compound  system  theory  result
gaseous ZnMe2⁺  doublet, cation of: dimethylzinc  ωB97X-D3(BJ)  distance from central Zn to ligand C 2.048 Å; θ_C-Zn-C 180 °
gaseous Zn(CH2SiMe3)Cl⁻  doublet, anion of: chloro(trimethylsilylmethyl)zinc  ωB97X-D3(BJ)  distance from central Zn to ligand C 2.048 Å; Zn–Cl distance 2.317 Å; θ(C–Zn–Cl) 119 °
gaseous Zn(tBu)Cl  -  PBE0-D3(BJ)  Zn-C bond distance, center to ligand 1.951 Å; Zn-Cl bond distance, center to ligand 2.098 Å; intrinsic atomic orbital partial charge on the central zinc 1.18 e; Bader charge of the central Zn atom 0.90 e
activated complex in the gas-phase protolytic reaction between Zn(CH3)2 and CH3OH that yields Zn(CH3O)(CH3) and CH4  on the singlet potential energy surface  ωB97X-D3(BJ)  length of the breaking Zn–C bond 2.20 Å; Zn-C Mayer bond order (breaking bond) 0.54; length of the breaking H–O bond 1.23 Å; H-O Mayer bond order (breaking bond) 0.39; Zn-O distance (forming bond) 2.00 Å; Mayer bond index for the forming Zn-O bond 0.42
gaseous Zn(nBu)  name: butylzinc  ωB97X-D3(BJ)  distance from central Zn to ligand C 2.048 Å
gaseous Zn(iBu)Cl  -  PBE0-D3(BJ)  Zn-C bond distance, center to ligand 1.929 Å; Zn-Cl bond distance, center to ligand 2.096 Å; intrinsic atomic orbital partial charge on the central zinc 1.20 e; Bader charge of the central Zn atom 0.91 e
gaseous ZnMe(NSi2H6)  name: (disilylamido)(methyl)zinc  ωB97X-D3(BJ)  Zn–C distance 1.927 Å; Zn–N distance 1.837 Å; θ(C–Zn–N) 180 °
gaseous Zn(tBu)2  -  PBE0-D3(BJ)  Zn-C bond distance, center to ligand 1.967 Å; intrinsic atomic orbital partial charge on the central zinc 1.10 e; Bader charge of the central Zn atom 0.78 e
gaseous ZnMe(OSiH3)⁻  doublet, anion of: methyl(siloxo)zinc  ωB97X-D3(BJ)  Zn–C distance 2.033 Å; Zn–O distance 1.933 Å; θ(C–Zn–O) 119 °
Zn(C2H5)2 + Si2H6 → ZnH(C2H5) + CH3CH2SiH2SiH3 TS (ligand exchange, gas phase)  on the singlet potential energy surface  ωB97X-D3(BJ)  length of the breaking Zn–C bond 2.16 Å; Zn-C Mayer bond order (breaking bond) 0.47; length of the breaking Si–H bond 1.67 Å; Si-H Mayer bond order (breaking bond) 0.50; Zn-H distance (forming bond) 1.72 Å; Mayer bond index for the forming Zn-H bond 0.43
intermediate in the gas-phase ligand-exchange reaction B(CH3)3 + Zn(C2H5)2 → B(CH2CH3)(CH3)2 + Zn(C2H5)(CH3)  singlet spin state, old bonds retained alongside the new  ωB97X-D3(BJ)  r_Zn–C (bond formed during the reaction) 2.27 Å; Zn-C Mayer bond order (bond formed by the reaction) 0.30
gaseous ZnMe(SH)⁺  doublet, cation of: methyl(sulfanyl)zinc  ωB97X-D3(BJ)  Zn–C distance 1.919 Å; Zn–S distance 2.362 Å; θ(C–Zn–S) 180 °
gaseous ZnEt(NHtBu)⁺  doublet, cation of: (tert-butylamido)(ethyl)zinc  ωB97X-D3(BJ)  distance from central Zn to ligand C 1.927 Å; Zn–N distance 1.955 Å; θ(C–Zn–N) 178 °
gaseous ZnMe(NEtMe)  -  PBE0-D3(BJ)  Zn-C bond distance, center to ligand 1.911 Å; Zn-N bond distance, center to ligand 1.811 Å; intrinsic atomic orbital partial charge on the central zinc 1.25 e; Bader charge of the central Zn atom 0.92 e
gaseous ZnMe2(NMe3)  -  PBE0-D3(BJ)  Zn-C bond distance, center to ligand 1.952 Å; Zn-N bond distance, center to ligand 2.387 Å; intrinsic atomic orbital partial charge on the central zinc 1.22 e; Bader charge of the central Zn atom 0.86 e
gaseous ZnEt(SH)  name: ethyl(sulfanyl)zinc  ωB97X-D3(BJ)  distance from central Zn to ligand C 1.944 Å; Zn–S distance 2.173 Å; θ(C–Zn–S) 179 °
gaseous ZnMe2(py)  py: pyridine  PBE0-D3(BJ)  Zn-C bond distance, center to ligand 1.955 Å; Zn-N bond distance, center to ligand 2.312 Å; intrinsic atomic orbital partial charge on the central zinc 1.24 e; Bader charge of the central Zn atom 0.88 e
gaseous ZnEt  name: ethylzinc  ωB97X-D3(BJ)  distance from central Zn to ligand C 2.048 Å
the transition state of the gas-phase protolysis Zn(C2H5)2 + HCOOH → Zn(C2H5)(HCOO) + C2H6  singlet path  ωB97X-D3(BJ)  length of the breaking Zn–C bond 2.12 Å; Zn-C Mayer bond order (breaking bond) 0.63; length of the breaking H–O bond 1.19 Å; H-O Mayer bond order (breaking bond) 0.53; Zn-O distance (forming bond) 2.06 Å; Mayer bond index for the forming Zn-O bond 0.42
gaseous ZnMe⁻  singlet, anion of: methylzinc  ωB97X-D3(BJ)  Zn–C distance 2.130 Å
gas-phase ligand exchange Zn(CH3)2 + Zn(C2H5)2 → Zn(C2H5)(CH3) + Zn(C2H5)(CH3)  -  ωB97X-D3(BJ)  Zn-C distance (shorter new bond in the product) 1.94 Å; Zn-C Mayer bond order (shorter new bond in the product) 1.01; Zn-C distance (longer new bond in the product) 1.95 Å; Zn-C Mayer bond order (longer new bond in the product) 0.97; Hirshfeld partial charge on Zn in the reaction product 0.48 e
gaseous ZnMe2(PH3)  name: dimethyl(phosphine)zinc  ωB97X-D3(BJ)  distance from central Zn to ligand C 1.961 Å; Zn–P distance 2.888 Å; θ_C-Zn-C 169 °; smallest C–Zn–P bond angle 88 °; θ_max(C–Zn–P) 103 °
gaseous ZnMe(OPh)⁺  doublet, cation of: methyl(phenoxo)zinc  ωB97X-D3(BJ)  distance from central Zn to ligand C 1.912 Å; Zn–O distance 1.875 Å; θ(C–Zn–O) 178 °
gaseous ZnMe(OtBu)  name: (tert-butoxo)(methyl)zinc  ωB97X-D3(BJ)  distance from central Zn to ligand C 1.926 Å; Zn–O distance 1.781 Å; θ(C–Zn–O) 176 °
gaseous ZnMe(O2CH)⁺  doublet, cation of: (formato)(methyl)zinc  ωB97X-D3(BJ)  distance from central Zn to ligand C 2.192 Å; center-to-ligand d_min(Zn–O) 1.971 Å; maximum centre-to-ligand Zn–O distance 1.976 Å; smallest C–Zn–O bond angle 144 °; θ_max(C–Zn–O) 149 °; θ_O-Zn-O 68 °
homogeneous gas-phase protolytic reaction between Zn(CH3)2 and CH3OH producing Zn(CH3O)(CH3) and CH4  -  ωB97X-D3(BJ)  length of the reacting Zn–C bond in the first reactant 1.94 Å; Mayer bond order (MBO) of the reactive Zn–C bond in the first reactant 1.01; Hirshfeld charge q_Zn in reactant 1 0.48 e; length of the reacting H–O bond in the second reactant 0.96 Å; Mayer bond index for the H-O bond that reacts in the second reactant 0.98
gaseous ZnMe(NHtBu)⁺  doublet, cation of: (tert-butylamido)(methyl)zinc  ωB97X-D3(BJ)  distance from central Zn to ligand C 1.913 Å; Zn–N distance 1.947 Å; θ(C–Zn–N) 180 °
gaseous ZnEt(OEt)⁺  doublet, cation of: ethoxo(ethyl)zinc  ωB97X-D3(BJ)  distance from central Zn to ligand C 1.932 Å; Zn–O distance 1.960 Å; θ(C–Zn–O) 179 °
gaseous Zn(CH2Ph)Cl  name: (benzyl)chlorozinc  ωB97X-D3(BJ)  distance from central Zn to ligand C 1.943 Å; Zn–Cl distance 2.105 Å; θ(C–Zn–Cl) 179 °
gaseous ZnEt2(OMe2)  name: (dimethyl ether)diethylzinc  ωB97X-D3(BJ)  distance from central Zn to ligand C 1.971 Å; Zn–O distance 2.366 Å; θ_C-Zn-C 165 °; θ(C–Zn–O) 97 °
gaseous ZnMe2  -  PBE0-D3(BJ)  Zn-C bond distance, center to ligand 1.926 Å; intrinsic atomic orbital partial charge on the central zinc 1.17 e; Bader charge of the central Zn atom 0.82 e
vapor-phase ligand metathesis of Zn(C2H5)2 with AlI3 giving Zn(C2H5)I and Al(C2H5)I2  -  ωB97X-D3(BJ)  length of the reacting Zn–C bond in the first reactant 1.96 Å; Mayer bond order (MBO) of the reactive Zn–C bond in the first reactant 0.97; Hirshfeld charge q_Zn in reactant 1 0.48 e; length of the reacting Al–I bond in the second reactant 2.43 Å; Mayer bond index for the Al-I bond that reacts in the second reactant 1.29; Hirshfeld charge on Al in the second reactant 0.35 e